Relaxed structures from a DFT study of N2 adsorbed on Ir(111) precovered with 7.8 CO per nm²

They can include metastable forms and reference structures, such as a clean host or a free molecule. Learned potentials proposed many of the starting structures, and made any amorphous part.

A slab (C8Ir96N2O8), relaxed in rev-vdW-DF2 with the first 64 atoms held:
114
Lattice="10.9144 0 0 -5.4572 9.4522 0 0 0 30" pbc="T T F"
Ir 1.364 0.788 6
Ir 4.093 0.788 6
Ir 6.822 0.788 6
Ir 9.55 0.788 6
Ir 0 3.151 6
Ir 2.729 3.151 6
Ir 5.457 3.151 6
Ir 8.186 3.151 6
Ir -1.364 5.514 6
Ir 1.364 5.514 6
Ir 4.093 5.514 6
Ir 6.822 5.514 6
Ir -2.729 7.877 6
Ir 0 7.877 6
Ir 2.729 7.877 6
Ir 5.457 7.877 6
Ir 0 0 8.228
Ir 2.729 0 8.228
Ir 5.457 0 8.228
Ir 8.186 0 8.228
Ir -1.364 2.363 8.228
Ir 1.364 2.363 8.228
Ir 4.093 2.363 8.228
Ir 6.822 2.363 8.228
Ir -2.729 4.726 8.228
Ir 0 4.726 8.228
Ir 2.729 4.726 8.228
Ir 5.457 4.726 8.228
Ir -4.093 7.089 8.228
Ir -1.364 7.089 8.228
Ir 1.364 7.089 8.228
Ir 4.093 7.089 8.228
Ir 0 1.575 10.456
Ir 2.729 1.575 10.456
Ir 5.457 1.575 10.456
Ir 8.186 1.575 10.456
Ir -1.364 3.938 10.456
Ir 1.364 3.938 10.456
Ir 4.093 3.938 10.456
Ir 6.822 3.938 10.456
Ir -2.729 6.301 10.456
Ir 0 6.301 10.456
Ir 2.729 6.301 10.456
Ir 5.457 6.301 10.456
Ir -4.093 8.665 10.456
Ir -1.364 8.665 10.456
Ir 1.364 8.665 10.456
Ir 4.093 8.665 10.456
Ir 1.364 0.788 12.684
Ir 4.093 0.788 12.684
Ir 6.822 0.788 12.684
Ir 9.55 0.788 12.684
Ir 0 3.151 12.684
Ir 2.729 3.151 12.684
Ir 5.457 3.151 12.684
Ir 8.186 3.151 12.684
Ir -1.364 5.514 12.684
Ir 1.364 5.514 12.684
Ir 4.093 5.514 12.684
Ir 6.822 5.514 12.684
Ir -2.729 7.877 12.684
Ir 0 7.877 12.684
Ir 2.729 7.877 12.684
Ir 5.457 7.877 12.684
Ir 5.442 0.006 14.91
Ir 1.369 2.346 14.883
Ir 4.096 2.335 14.904
Ir -1.352 2.364 14.884
Ir 6.821 2.364 14.88
Ir -2.706 4.741 14.912
Ir -0.017 4.733 14.909
Ir 2.73 4.723 14.864
Ir 5.474 4.735 14.891
Ir -1.365 7.083 14.948
Ir 1.348 7.092 14.882
Ir 4.114 7.104 14.91
Ir -2.718 9.448 14.948
Ir 2.727 9.443 14.881
Ir 5.464 9.431 14.909
Ir -4.086 7.095 14.952
Ir 0.001 1.573 17.027
Ir 8.198 1.571 17.021
Ir 1.4 3.938 17.031
Ir 4.086 3.948 17.02
Ir 6.83 3.921 17.027
Ir 2.736 6.274 17.018
Ir 1.382 8.66 17.031
Ir 5.424 6.251 17.23
Ir -1.322 8.669 17.248
Ir 2.719 1.633 17.302
Ir 5.516 1.607 17.288
Ir -1.343 3.873 17.282
Ir -2.725 6.261 17.267
Ir 0.076 6.278 17.287
Ir -4.111 8.682 17.253
Ir 4.042 8.681 17.292
C 5.814 1.851 19.097
C 2.641 1.985 19.114
C -1.27 3.493 19.093
C -2.718 6.116 19.106
C 0.435 6.175 19.099
C -1.18 8.726 19.092
C -4.212 8.777 19.096
C 3.695 8.803 19.103
N 5.231 6.062 19.158
O 6.021 2.029 20.222
O 2.601 2.228 20.245
O -1.212 3.227 20.217
O 0.675 6.098 20.228
O -4.282 8.833 20.248
O -1.089 8.766 20.244
O 3.449 8.88 20.231
N 5.084 5.931 20.259
O -2.709 6.02 20.259

A slab (C8Ir96N2O8), relaxed in rev-vdW-DF2 with the first 64 atoms held:
114
Lattice="10.9144 0 0 -5.4572 9.4522 0 0 0 30" pbc="T T F"
Ir 1.364 0.788 6
Ir 4.093 0.788 6
Ir 6.822 0.788 6
Ir 9.55 0.788 6
Ir 0 3.151 6
Ir 2.729 3.151 6
Ir 5.457 3.151 6
Ir 8.186 3.151 6
Ir -1.364 5.514 6
Ir 1.364 5.514 6
Ir 4.093 5.514 6
Ir 6.822 5.514 6
Ir -2.729 7.877 6
Ir 0 7.877 6
Ir 2.729 7.877 6
Ir 5.457 7.877 6
Ir 0 0 8.228
Ir 2.729 0 8.228
Ir 5.457 0 8.228
Ir 8.186 0 8.228
Ir -1.364 2.363 8.228
Ir 1.364 2.363 8.228
Ir 4.093 2.363 8.228
Ir 6.822 2.363 8.228
Ir -2.729 4.726 8.228
Ir 0 4.726 8.228
Ir 2.729 4.726 8.228
Ir 5.457 4.726 8.228
Ir -4.093 7.089 8.228
Ir -1.364 7.089 8.228
Ir 1.364 7.089 8.228
Ir 4.093 7.089 8.228
Ir 0 1.575 10.456
Ir 2.729 1.575 10.456
Ir 5.457 1.575 10.456
Ir 8.186 1.575 10.456
Ir -1.364 3.938 10.456
Ir 1.364 3.938 10.456
Ir 4.093 3.938 10.456
Ir 6.822 3.938 10.456
Ir -2.729 6.301 10.456
Ir 0 6.301 10.456
Ir 2.729 6.301 10.456
Ir 5.457 6.301 10.456
Ir -4.093 8.665 10.456
Ir -1.364 8.665 10.456
Ir 1.364 8.665 10.456
Ir 4.093 8.665 10.456
Ir 1.364 0.788 12.684
Ir 4.093 0.788 12.684
Ir 6.822 0.788 12.684
Ir 9.55 0.788 12.684
Ir 0 3.151 12.684
Ir 2.729 3.151 12.684
Ir 5.457 3.151 12.684
Ir 8.186 3.151 12.684
Ir -1.364 5.514 12.684
Ir 1.364 5.514 12.684
Ir 4.093 5.514 12.684
Ir 6.822 5.514 12.684
Ir -2.729 7.877 12.684
Ir 0 7.877 12.684
Ir 2.729 7.877 12.684
Ir 5.457 7.877 12.684
Ir 0.013 0.002 14.879
Ir 8.184 -0.001 14.879
Ir 1.363 2.361 14.882
Ir 4.091 2.351 14.883
Ir 6.84 2.369 14.904
Ir 9.538 2.362 14.909
Ir -0.011 4.731 14.904
Ir 2.722 4.74 14.89
Ir 5.48 4.723 14.884
Ir -4.07 7.092 14.904
Ir -1.368 7.083 14.949
Ir 1.363 7.072 14.908
Ir 4.1 7.079 14.882
Ir -0.008 9.435 14.895
Ir -2.717 4.712 14.954
Ir -2.728 9.444 14.962
Ir 0.007 1.564 17.035
Ir 5.465 1.568 17.024
Ir 1.387 3.936 17.029
Ir 4.098 3.933 17.023
Ir 5.461 6.296 17.026
Ir 1.387 8.662 17.031
Ir 4.094 8.653 17.021
Ir -2.745 6.294 17.247
Ir -1.328 8.696 17.223
Ir 8.188 1.508 17.289
Ir 2.734 1.627 17.279
Ir -1.324 3.893 17.265
Ir 6.77 3.916 17.299
Ir 0.052 6.298 17.266
Ir 2.795 6.292 17.299
Ir -4.143 8.679 17.286
C 8.125 1.132 19.099
C 2.696 1.978 19.094
C -1.139 3.658 19.091
C 6.438 3.781 19.113
C -2.833 6.265 19.093
C 0.223 6.282 19.103
C 3.169 6.295 19.11
C -4.472 8.771 19.103
N -1.209 8.842 19.162
O 8.073 0.868 20.224
O 2.667 2.207 20.228
O -1.029 3.492 20.23
O 6.216 3.676 20.244
O -2.88 6.243 20.248
O 3.442 6.297 20.234
O -4.685 8.855 20.237
O 0.333 6.28 20.254
N -1.143 8.956 20.273

A slab (C8Ir96N2O8), relaxed in rev-vdW-DF2 with the first 64 atoms held:
114
Lattice="10.9144 0 0 -5.4572 9.4522 0 0 0 30" pbc="T T F"
Ir 1.364 0.788 6
Ir 4.093 0.788 6
Ir 6.822 0.788 6
Ir 9.55 0.788 6
Ir 0 3.151 6
Ir 2.729 3.151 6
Ir 5.457 3.151 6
Ir 8.186 3.151 6
Ir -1.364 5.514 6
Ir 1.364 5.514 6
Ir 4.093 5.514 6
Ir 6.822 5.514 6
Ir -2.729 7.877 6
Ir 0 7.877 6
Ir 2.729 7.877 6
Ir 5.457 7.877 6
Ir 0 0 8.228
Ir 2.729 0 8.228
Ir 5.457 0 8.228
Ir 8.186 0 8.228
Ir -1.364 2.363 8.228
Ir 1.364 2.363 8.228
Ir 4.093 2.363 8.228
Ir 6.822 2.363 8.228
Ir -2.729 4.726 8.228
Ir 0 4.726 8.228
Ir 2.729 4.726 8.228
Ir 5.457 4.726 8.228
Ir -4.093 7.089 8.228
Ir -1.364 7.089 8.228
Ir 1.364 7.089 8.228
Ir 4.093 7.089 8.228
Ir 0 1.575 10.456
Ir 2.729 1.575 10.456
Ir 5.457 1.575 10.456
Ir 8.186 1.575 10.456
Ir -1.364 3.938 10.456
Ir 1.364 3.938 10.456
Ir 4.093 3.938 10.456
Ir 6.822 3.938 10.456
Ir -2.729 6.301 10.456
Ir 0 6.301 10.456
Ir 2.729 6.301 10.456
Ir 5.457 6.301 10.456
Ir -4.093 8.665 10.456
Ir -1.364 8.665 10.456
Ir 1.364 8.665 10.456
Ir 4.093 8.665 10.456
Ir 1.364 0.788 12.684
Ir 4.093 0.788 12.684
Ir 6.822 0.788 12.684
Ir 9.55 0.788 12.684
Ir 0 3.151 12.684
Ir 2.729 3.151 12.684
Ir 5.457 3.151 12.684
Ir 8.186 3.151 12.684
Ir -1.364 5.514 12.684
Ir 1.364 5.514 12.684
Ir 4.093 5.514 12.684
Ir 6.822 5.514 12.684
Ir -2.729 7.877 12.684
Ir 0 7.877 12.684
Ir 2.729 7.877 12.684
Ir 5.457 7.877 12.684
Ir 0.013 0 14.886
Ir 8.19 0.006 14.884
Ir 4.094 2.349 14.891
Ir 1.37 2.35 14.886
Ir 6.84 2.367 14.91
Ir 9.542 2.364 14.91
Ir -0.017 4.723 14.893
Ir 2.732 4.733 14.888
Ir 5.482 4.724 14.894
Ir -4.074 7.093 14.916
Ir -1.377 7.091 14.914
Ir 1.364 7.079 14.89
Ir 4.095 7.075 14.897
Ir -0.006 9.448 14.888
Ir 8.191 4.709 14.955
Ir -2.724 9.442 14.968
Ir 0.013 1.568 17.04
Ir 5.468 1.567 17.034
Ir 1.384 3.948 17.028
Ir 4.095 3.946 17.032
Ir 0.032 6.291 17.042
Ir 5.442 6.294 17.048
Ir 4.091 8.644 17.03
Ir 1.388 8.651 17.032
Ir -2.72 6.297 17.239
Ir 8.198 1.517 17.282
Ir 2.74 1.623 17.292
Ir -1.3 3.918 17.286
Ir 6.774 3.922 17.298
Ir 2.737 6.295 17.308
Ir -4.135 8.675 17.289
Ir -1.298 8.669 17.295
C 8.222 1.195 19.104
C 2.763 1.936 19.116
C -0.989 3.817 19.106
C 6.507 3.779 19.121
C -2.71 6.283 19.089
C 2.638 6.289 19.15
C -0.981 8.743 19.115
C -4.415 8.784 19.113
O 8.242 0.973 20.238
O -0.784 3.739 20.242
O -2.696 6.27 20.244
O 2.783 2.138 20.254
O 6.339 3.656 20.259
O 2.544 6.285 20.301
O -0.776 8.812 20.251
O -4.585 8.893 20.252
N 5.332 6.277 21.598
N 5.344 6.276 22.698

A slab (C8Ir96N2O8), relaxed in rev-vdW-DF2 with the first 64 atoms held:
114
Lattice="10.9144 0 0 -5.4572 9.4522 0 0 0 30" pbc="T T F"
Ir 1.364 0.788 6
Ir 4.093 0.788 6
Ir 6.822 0.788 6
Ir 9.55 0.788 6
Ir 0 3.151 6
Ir 2.729 3.151 6
Ir 5.457 3.151 6
Ir 8.186 3.151 6
Ir -1.364 5.514 6
Ir 1.364 5.514 6
Ir 4.093 5.514 6
Ir 6.822 5.514 6
Ir -2.729 7.877 6
Ir 0 7.877 6
Ir 2.729 7.877 6
Ir 5.457 7.877 6
Ir 0 0 8.228
Ir 2.729 0 8.228
Ir 5.457 0 8.228
Ir 8.186 0 8.228
Ir -1.364 2.363 8.228
Ir 1.364 2.363 8.228
Ir 4.093 2.363 8.228
Ir 6.822 2.363 8.228
Ir -2.729 4.726 8.228
Ir 0 4.726 8.228
Ir 2.729 4.726 8.228
Ir 5.457 4.726 8.228
Ir -4.093 7.089 8.228
Ir -1.364 7.089 8.228
Ir 1.364 7.089 8.228
Ir 4.093 7.089 8.228
Ir 0 1.575 10.456
Ir 2.729 1.575 10.456
Ir 5.457 1.575 10.456
Ir 8.186 1.575 10.456
Ir -1.364 3.938 10.456
Ir 1.364 3.938 10.456
Ir 4.093 3.938 10.456
Ir 6.822 3.938 10.456
Ir -2.729 6.301 10.456
Ir 0 6.301 10.456
Ir 2.729 6.301 10.456
Ir 5.457 6.301 10.456
Ir -4.093 8.665 10.456
Ir -1.364 8.665 10.456
Ir 1.364 8.665 10.456
Ir 4.093 8.665 10.456
Ir 1.364 0.788 12.684
Ir 4.093 0.788 12.684
Ir 6.822 0.788 12.684
Ir 9.55 0.788 12.684
Ir 0 3.151 12.684
Ir 2.729 3.151 12.684
Ir 5.457 3.151 12.684
Ir 8.186 3.151 12.684
Ir -1.364 5.514 12.684
Ir 1.364 5.514 12.684
Ir 4.093 5.514 12.684
Ir 6.822 5.514 12.684
Ir -2.729 7.877 12.684
Ir 0 7.877 12.684
Ir 2.729 7.877 12.684
Ir 5.457 7.877 12.684
Ir 2.726 0.002 14.88
Ir -1.352 2.367 14.888
Ir 1.383 2.376 14.912
Ir 4.073 2.369 14.908
Ir 6.82 2.37 14.871
Ir -2.728 4.745 14.917
Ir 0.006 4.717 14.924
Ir 2.743 4.72 14.946
Ir 5.448 4.742 14.904
Ir -1.352 7.071 14.884
Ir 1.382 7.089 14.912
Ir 6.818 7.077 14.899
Ir 2.728 9.424 14.903
Ir 5.455 9.437 14.887
Ir 0.005 9.45 14.876
Ir 4.089 7.087 14.951
Ir 0.004 1.561 17.026
Ir 5.489 1.57 17.031
Ir 8.17 1.584 17.022
Ir 6.832 3.907 17.032
Ir 0.006 6.309 17.042
Ir -4.078 8.668 17.023
Ir -1.351 8.659 17.016
Ir -1.391 3.897 17.232
Ir 2.714 6.306 17.248
Ir 2.74 1.506 17.287
Ir 1.347 3.913 17.276
Ir 4.145 3.897 17.264
Ir -2.679 6.33 17.281
Ir 5.503 6.305 17.268
Ir 1.325 8.699 17.302
Ir 4.119 8.72 17.289
C 2.739 1.107 19.095
C 4.382 3.688 19.088
C 1.29 3.79 19.115
C 2.639 6.372 19.095
C 5.643 6.366 19.109
C -2.358 6.6 19.083
C 1.038 8.912 19.116
C 4.229 9.082 19.1
N -1.608 3.714 19.157
O 2.736 0.825 20.217
O 4.536 3.542 20.224
O 2.604 6.424 20.249
O -2.119 6.774 20.202
O 0.842 9.065 20.245
O 4.296 9.331 20.228
N -1.784 3.58 20.253
O 1.26 3.69 20.266
O 5.731 6.424 20.26

A slab (C8Ir96O8), relaxed in rev-vdW-DF2 with the first 64 atoms held:
112
Lattice="10.9144 0 0 -5.4572 9.4522 0 0 0 30" pbc="T T F"
Ir 1.364 0.788 6
Ir 4.093 0.788 6
Ir 6.822 0.788 6
Ir 9.55 0.788 6
Ir 0 3.151 6
Ir 2.729 3.151 6
Ir 5.457 3.151 6
Ir 8.186 3.151 6
Ir -1.364 5.514 6
Ir 1.364 5.514 6
Ir 4.093 5.514 6
Ir 6.822 5.514 6
Ir -2.729 7.877 6
Ir 0 7.877 6
Ir 2.729 7.877 6
Ir 5.457 7.877 6
Ir 0 0 8.228
Ir 2.729 0 8.228
Ir 5.457 0 8.228
Ir 8.186 0 8.228
Ir -1.364 2.363 8.228
Ir 1.364 2.363 8.228
Ir 4.093 2.363 8.228
Ir 6.822 2.363 8.228
Ir -2.729 4.726 8.228
Ir 0 4.726 8.228
Ir 2.729 4.726 8.228
Ir 5.457 4.726 8.228
Ir -4.093 7.089 8.228
Ir -1.364 7.089 8.228
Ir 1.364 7.089 8.228
Ir 4.093 7.089 8.228
Ir 0 1.575 10.456
Ir 2.729 1.575 10.456
Ir 5.457 1.575 10.456
Ir 8.186 1.575 10.456
Ir -1.364 3.938 10.456
Ir 1.364 3.938 10.456
Ir 4.093 3.938 10.456
Ir 6.822 3.938 10.456
Ir -2.729 6.301 10.456
Ir 0 6.301 10.456
Ir 2.729 6.301 10.456
Ir 5.457 6.301 10.456
Ir -4.093 8.665 10.456
Ir -1.364 8.665 10.456
Ir 1.364 8.665 10.456
Ir 4.093 8.665 10.456
Ir 1.364 0.788 12.684
Ir 4.093 0.788 12.684
Ir 6.822 0.788 12.684
Ir 9.55 0.788 12.684
Ir 0 3.151 12.684
Ir 2.729 3.151 12.684
Ir 5.457 3.151 12.684
Ir 8.186 3.151 12.684
Ir -1.364 5.514 12.684
Ir 1.364 5.514 12.684
Ir 4.093 5.514 12.684
Ir 6.822 5.514 12.684
Ir -2.729 7.877 12.684
Ir 0 7.877 12.684
Ir 2.729 7.877 12.684
Ir 5.457 7.877 12.684
Ir 0.008 0.005 14.883
Ir 8.189 0.002 14.882
Ir 1.37 2.361 14.895
Ir 4.094 2.358 14.886
Ir 6.845 2.373 14.91
Ir 9.542 2.366 14.912
Ir -0.007 4.739 14.922
Ir 2.722 4.737 14.895
Ir 5.481 4.722 14.888
Ir -4.079 7.087 14.902
Ir -1.375 7.074 14.914
Ir 1.371 7.072 14.907
Ir 4.1 7.08 14.888
Ir -2.74 9.446 14.93
Ir -0.004 9.44 14.884
Ir -2.714 4.711 14.962
Ir 5.462 1.541 17.039
Ir 0.018 1.569 17.042
Ir 1.396 3.928 17.047
Ir 4.092 3.929 17.032
Ir 5.459 6.296 17.03
Ir 1.365 8.672 17.036
Ir 4.092 8.652 17.028
Ir -1.331 8.68 17.058
Ir 8.191 1.51 17.292
Ir 2.762 1.59 17.297
Ir -1.315 3.906 17.269
Ir 6.774 3.918 17.287
Ir -2.737 6.314 17.256
Ir 0.035 6.329 17.277
Ir 2.786 6.29 17.294
Ir -4.125 8.684 17.283
C 8.182 1.178 19.111
C 2.898 1.758 19.131
C -1.089 3.755 19.099
C 6.469 3.815 19.11
C 3.109 6.258 19.114
C -2.815 6.357 19.102
C 0.142 6.573 19.106
C -4.475 8.788 19.097
O 8.173 0.948 20.243
O -0.946 3.659 20.242
O 6.27 3.734 20.246
O 3.345 6.235 20.246
O 0.22 6.746 20.246
O -4.712 8.88 20.225
O 2.996 1.866 20.277
O -2.867 6.367 20.257
